First-principles data

Crystal  Symmetry  System  Theory  Remark  Result
AlMe2Cl adsorbed on α-cristobalite SiO2(101) with 4.9 Cl per nm²  -  associative (non-dissociative) adsorption at 0.61 nm⁻²  rev-vdW-DF2//r2SCAN+rVV10  not checked against measurements; at best metastable, as a reacted form is lower in r2SCAN+rVV10  ΔE_ads relative to ½ [Al(CH3)2Cl]2(g) 0.24 eV
La-doped wurtzite Al0.67Sc0.33N with La on 16.7% of cation sites  -  (0001) film, εxx = εyy = -2%, single SQS cell (Al24Sc16La8N48), single ferroelectric domain  LDA  not checked against measurements  elastic tensor component C11 205 GPa; elastic tensor component C12 134 GPa; elastic tensor component C13 120 GPa; elastic tensor component C33 207 GPa; elastic tensor component C44 58 GPa
β-Si3N4  -  As-on-N substitution (AsN), N site, CN = 3 (Si), d_avg = 1.74 Å, M = 0 μB (q = -2), 1 μB (q = -3)  r2SCAN + one-dimensional multiphonon theory with HSE06 coupling  it has rearranged away from the named sites; one charge is never the lowest (negative U); the repulsion is overstated; such values missed their lab check badly, and real capture can be far faster  electron capture cross-section σn at 300 K via direct multiphonon emission, defect charge q = -2 before capture 5e-22 cm²
Si  No. 227  cleavage fracture along a (111) sheet of H_i defects, hydrogen sheet concentration 1.95/nm², equivalent to 1 in every 4 primitive planar cells, neutral supercell, split at an interlayer distance of 2.36 Å  PBEsol on rescaled r2SCAN geometries  not checked against measurements; may be of another magnetic state; may depend on the slab's thickness; less certain, as the guest may lift the face's reconstruction  change in relaxed work of separation per H atom (bulk-to-surface segregation energy, negative if embrittling) -1.70 eV; relative change in relaxed cleavage energy compared with the pristine crystal -18.8 %; relaxed cleavage energy (sum over both faces) 2.30 J/m2
gas-phase dissociative electron attachment e⁻ + AlMe3 → AlMe2 + CH3⁻  -  -  ωB97M-V//ωB97X-D3(BJ)  not checked against measurements  thermochemical onset at 0 K 3.58 eV
the gas-phase dissociative ionization e⁻ + HfEt(NMe2) → HfEt⁺ (rearranged) + NMe2 + 2 e⁻  -  -  ωB97M-V//ωB97X-D3(BJ)  not checked against measurements; the spin-orbit correction may lower a closed shell slightly too much; spin-contaminated  thermochemical onset at 0 K 10.20 eV
CoSi2  Fm-3m  free-standing 1.84 nm thick (111) film, 18 atomic layers, both faces Si-terminated and cut 0.77 Å above the next Co layer, with 8.2 H atoms/nm² adsorbed in an ordered layer on the top face  r²SCAN  this method missed its lab check on elements' work functions  average work function of the top and bottom surfaces 4.74 eV
an isolated pair of neutral C and Se atoms  -  lowest electronic state found, head-on collision, by centre-of-mass energy  scalar-relativistic r2SCAN  not checked against measurements  r_min(E = 1000 eV) 0.3758 Å; r_min(E = 3000 eV) 0.2298 Å
amorphous indium gallium zinc oxide with an atomic ratio of In:Ga:Zn = 1:3:6  -  O atom (bonded to 2 In, 1 Ga and 1 Zn; 3.58 Å from the defect) at interstitial H (charge +1; as a hydroxyl; nearest metals Ga at 2.3 Å, Zn at 2.5 Å, In at 2.6 Å, In at 2.9 Å and Ga at 2.9 Å)  HSE06 on r2SCAN geometries  such values missed their lab check; a learned potential made the glass  NQCC C_Q for ¹⁷O -3.41 MHz
amorphous indium gallium zinc oxide with an atomic ratio of In:Ga:Zn = 4:2:3  -  O atom (bonded to 2 In and 1 Zn at 1.94 to 2.06 Å), quenched sample no. 5, free of defects  HSE06 on r2SCAN geometries  such values missed their lab check; a learned potential made the glass; the sign means little, as η is near 1  NQCC C_Q for ¹⁷O -5.76 MHz
reaction of GeF3–OGe(OH)3 (model compound for GeO2) with HF and the H3O⁺ ion that cleaves the Ge–O linkage in water  -  associative mechanism, not the lowest pathway located, 3 additional explicit waters, preformed etchant complex at 1 mol/L  r2SCAN-D4/SMD//B3LYP-D4  this method missed its lab check; rough, as a constrained structure stands in for a saddle  Gibbs free energy barrier at 25 °C (largest rise from the reactants or any preceding minimum) 39.3 kJ/mol
reaction Ru(EtCp)(dmpd)* → Ru(EtCp)* + dmpd* on Ru(0001) precovered with 7.5 O per nm²  -  1.59 nm² cell, dmpd: 2,4-dimethylpentadienyl  RPBE//rev-vdW-DF2  the path may rise further; only an estimate, as no saddle converged; the reactant is unbound in this method, so this means little  barrier height from the adsorbed reactant to the transition state 2.11 eV
bixbyite In2O3  No. 206  F interstitial (F_i), defect charge 0, electron spin 1/2, point symmetry ~C1  HSE06  -  total fluorine spin population 0.07 electrons; total indium spin population -0.02 electrons; total oxygen spin population 0.94 electrons
GaInZnO4  No. 160  Al-on-In substitution (AlIn), ordered supercell, charge state 0, 1E+20 defects/cc, isotropic average  PBEsol (partly with r2SCAN force constants) + T-matrix and Boltzmann transport  the same calculation in r2SCAN missed its lab check; the real, disordered material conducts heat much less well  κ_lat(200 K) 36.0 W m⁻¹ K⁻¹; κ_lat(400 K) 15.3 W m⁻¹ K⁻¹; κ_lat(600 K) 9.63 W m⁻¹ K⁻¹
O dangling bond (backed by one Hf) near the interface of amorphous HfO2 on monolayer WSe2  -  1.2 Å into the amorphous HfO2 from interface 1, total charge 0, reaction: O-H + H′2 → O-H′ + HH′  r2SCAN+rVV10  one path at one site in one model; more than one step, with one saddle converged; only H's modes are counted; not checked against measurements  forward-barrier shift from zero-point motion with hydrogen 0.077 eV; zero-point energy correction to the forward activation energy, with deuterium 0.055 eV; ZPE correction to the reverse activation energy (H) 0.076 eV; ZPE(transition state) − ZPE(final state) for deuterium 0.054 eV; ΔZPE of reaction for H 0.001 eV; difference in zero-point energy between products and reactants, with deuterium 0.000 eV
Ba2Cu3P4  Ibam  r2SCAN structure, axes c < a < b  HSE06  -  ballistic conductance per unit area across the (111) plane 0.261 ×10¹⁵ S/m²
amorphous indium gallium oxide with an atomic In:Ga ratio of 3:1  -  O atom (bonded to 3 In and 1 Ga; 3.20 Å from the defect) at an O vacancy (charge 0; the missing O was bonded to 3 In and 1 Ga; nearest metals Ga at 1.5 Å, In at 1.8 Å, In at 2.4 Å, In at 3.3 Å and Ga at 3.3 Å)  r²SCAN  not checked against measurements; a learned potential made the glass; with the core hole its sign may differ  O 1s XPS binding energy shift (initial-state approximation) referenced to the mean of all O sites in the defect-free film -0.07 eV; initial-state contribution to the O 1s binding energy shift, referenced to the same atom with no defect present -0.09 eV
amorphous gallium zinc oxide with an atomic Ga:Zn ratio of 1:1  -  Ga atom (with a share of the trapped electrons; neighbours O at 1.82, 1.89 and 1.90 Å; nearest metal Zn at 2.41 Å; 2.09 Å from the defect) at an O vacancy holding one H (charge -1; as H on metal; the missing O was bonded to 2 Ga and 2 Zn; nearest metals Zn at 1.9 Å, Ga at 2.1 Å, Ga at 2.1 Å, Zn at 2.2 Å and Zn at 3.2 Å)  r2SCAN ΔSCF  not checked against measurements; a learned potential made the glass; metals trap two of the electrons, and in HSE06 such forms are almost never as stable as charge +1; without the cell's charged background, about 0.2 eV higher per unit of positive charge  Ga 2p binding energy relative to the average for gallium in the defect-free film -1.13 eV
Si dangling bond with two Si and one O back bonds near the interface of Si(001) with a Hf0.5Zr0.5O2/SiO2 stack  -  0.6 Å into the Si from interface 1, the upper (001) face of Si against SiO2, total charge 0, reaction: Si• + H2 → Si-H + H  HISS  one path at one site in one model; the released atom ends up bonded, not free; the same calculation in HSE06 missed its lab check  Ea (forward) 1.01 eV; back-reaction barrier, Eb,rev 0.86 eV; ΔE = E_final − E_initial 0.16 eV
Zn-Ta co-doped wurtzite AlN with 33.3% Zn and 16.7% Ta on the cation sites  -  no applied stress, one SQS realization with cell contents Al24Zn16Ta8N48  r²SCAN  the same calculation in r2SCAN+rVV10 missed its lab check  electronic dielectric constant in the basal plane 5.54; ε∞ parallel to c 5.98
gas-phase electron-impact dissociative ionization MoCl2Br + e⁻ → Br⁺ + MoCl2 + 2e⁻  -  -  ωB97M-V//ωB97X-D3(BJ)  not checked against measurements  thermochemical onset at 0 K 14.94 eV
clean TiN(100) vs. amorphous Si3N4 (4.3 NH2/nm², 4.3 NH/nm²)  -  initial uptake of bis(ethylcyclopentadienyl)ruthenium after the inhibitor pivalic acid (100 Pa; a full layer wherever it stays), precursor pressure of 10 Pa  transition-state theory on r2SCAN+rVV10 (no better than guessing on published processes)  this method missed its lab check on sticking probabilities; first steps on ideal surfaces, not a film's selectivity; one patch of a glass that a learned potential made; the limits are for a further step that takes 1 s or no time; the slab has a lower form; this approach missed its lab check on selectivity; uptake on Si3N4 may be too low; uptake on TiN(100) may be too low  lower limit of log10 of the uptake rate on TiN(100) over that on Si3N4 at 150 °C 75.9; lower limit of log10 of the uptake rate on TiN(100) over that on Si3N4 at 250 °C 61.5; lower limit of log10 of the uptake rate on TiN(100) over that on Si3N4 at 350 °C 51.7; upper limit of the common logarithm of the ratio of the uptake rate on the (100) surface of TiN to that on Si3N4 at 150 °C 80.7; upper limit of the common logarithm of the ratio of the uptake rate on the (100) surface of TiN to that on Si3N4 at 250 °C 65.4; upper limit of the common logarithm of the ratio of the uptake rate on the (100) surface of TiN to that on Si3N4 at 350 °C 55.0
initially unpassivated, dimerized diamond (100) in the symmetric (2×1) structure, after adsorbing 4.0 oxygen atoms per nm²  -  reaction 1/2 O2(g) → O(surface), in-plane supercell area: 1.01 nm2  RPBE//r2SCAN+rVV10  r2SCAN+rVV10 missed its lab check on metals; a rebuilt layer, which a real surface needn't reach; its electronic state is in doubt; r2SCAN+rVV10's magnetism here may be an artefact  average ΔE of reaction over the coverage range from zero to the present coverage -2.56 eV; incremental reaction energy, averaged from 1.0 per nm² up to this coverage -2.78 eV
interstitial F in a non-crystalline In-Ga-Zn mixed oxide (In:Ga:Zn = 3:2:1 by moles of metal)  -  fluoride when the charge is -1, F bridging Zn, In and In at 2.09, 2.15 and 2.34 Å respectively, Fermi level at the CB minimum, chemical potential set by ½F2  HSE06  a learned potential made the glass; not checked against measurements; one site in one model  ΔEf (charge -1) -3.09 eV